First-principles data

With r2SCAN, we obtain for a Sb atom occupying a Bi lattice site (Sb_Bi) in Zr₄Bi₃ (space group I4̄3d) (sublattice concentration 1/12) a lattice parameter a of 8.811 Å, a mean dopant–neighbour distance over the 8 closest atoms of 2.981 Å and a relative change in mean atomic volume of -0.476 %. With HSE06, we obtain for a (0001) slab of SnSb₃ (space group R3̄m) (11.0 Å thick film) (remark: doubtful: it includes the strain energy of another functional's geometry) a γ_surf of 0.24 J m-2. Calculations on zircon-type scandium orthovanadate with HSE06 yield an elastic tensor component C44 of 26.01 GPa, a ν (Hill average) of 0.367, a longitudinal wave velocity of the polycrystalline aggregate of 7.719 km/s, a polycrystalline transverse sound velocity of 3.535 km/s and a θ_D from the mean sound velocity of 522.0 K. With HSE06, we obtain for Sr₂PdAg₃Zn₄ (space group P4̄m2) a bulk modulus B_0 of 54 GPa. With PBEsol, we obtain for a Hf atom occupying an In lattice site (Hf_In) in rock-salt indium(II) telluride (sublattice concentration 1/16) a density of electronic states g(E) within roughly 0.4 eV on either side of the Fermi level of 0.434 states/eV per atom. Calculations on a Hf atom occupying a Zr lattice site (Hf_Zr) in MgSc₂Zr (space group P4/mmm) (sublattice concentration 1/8) with r²SCAN+SOC yield a density of electronic states g(E) within roughly 0.4 eV on either side of the Fermi level of 1.004 states/eV per atom. With MS0, we obtain for YSeS (space group P1) a volume per atom of 25.0 Å³/atom. Calculations on VSnGe (space group P3₂12) with LDA yield a magnetic moment per atom of 0.00 μB per atom. Calculations on Sn4SeS4 (space group I4/m) with r2SCAN yield a mass per unit volume of 4.980 g/cm3, an avg. NN distance r_NN of 2.690 Å, a lattice parameter a of 9.016 Å, a lattice parameter c of 5.595 Å, an average nearest-neighbor distance around S (CN = 4) of 2.779 Å and an average nearest-neighbor distance around Se (CN = 4) of 2.827 Å. With HSE06, we obtain for a (010) slab of ordered GaP₀.₂As₀.₆Sb₀.₂ (space group Cm) (4.0 Å thick film) a γ_surf of 0.49 J m-2. With r2SCAN, we obtain for a Zn atom occupying a Ga lattice site (Zn_Ga) (next to 4 Sb) in ordered Ga₀.₆Al₀.₄As₀.₄Sb₀.₆ (space group I4̄m2) (sublattice concentration 1/9) a lattice parameter a of 4.197 Å, a lattice parameter c of 29.98 Å, a mean dopant–neighbour distance over the 4 closest atoms of 2.597 Å and a relative change in mean atomic volume of -0.311 %. With LDA, we obtain for Ca₃Pd₂Au (space group P4/mmm) (remark: doubtful: it includes the strain energy of another functional's geometry) a formation enthalpy of -0.69 eV atom⁻¹. Calculations on a neutral Pt vacancy (site 2 of 4) in Hf2TaPt9 (space group P4/mmm) (24-atom cell) with OFR2 yield a density of electronic states g(E) within roughly 0.4 eV on either side of the Fermi level of 0.604 states/eV per atom. With HSE06, we obtain for a Co atom occupying a Sn lattice site (Co_Sn) in Cd₂SnO₄ (dicadmium stannate) (space group Pbam) (sublattice concentration 1/4) a lattice parameter a of 5.532 Å, a cell length b of 9.884 Å, a lattice parameter c of 3.147 Å, a mean dopant–neighbour distance over the 6 closest atoms of 1.918 Å and a relative change in mean atomic volume of -2.958 %. Calculations on a neutral Mg-on-Pd antisite (site 3 of 5) in MgZr3Pd12 (space group P4/mmm) (32-atom cell, from the pure elements) with r²SCAN-L (remark: doubtful: it includes the strain energy of another functional's geometry) yield a ΔE_f of 0.98 eV. Calculations on a neutral Ga-on-Al antisite in ZrGaAl2 (space group I4/mmm) (36-atom cell) with HSE06 yield a density of electronic states g(E) within roughly 0.4 eV on either side of the Fermi level of 0.257 states/eV per atom.